First-principles data

r2SCAN on r2SCAN+rVV10 geometries gives a free-standing (112) slab of tetragonal (P42/nmc) HfO2 with 8 cation layers (indexed with a = 3.6 Å, b = 3.6 Å, c = 5.2 Å, clean slab biaxially strained by +3%) (remark: not checked against measurements) an E_rel of the parent bulk at equal strain (ref. unstrained bulk m-phase, P21/c) of 184.7 meV per cation.
one-shot HSE06 on r2SCAN+rVV10 orbitals and geometries gives a free-standing (111) slab of polar orthorhombic (Pca21) ZrO2 with 5 cation layers (ε_biaxial = -3%, bare slab, polar axis ∥ [001], +/− faces defined by as-cut P) (remark: not checked against measurements) an E_rel of the parent bulk at equal strain (ref. unstrained bulk m-phase, P21/c) of 136.6 meV per cation.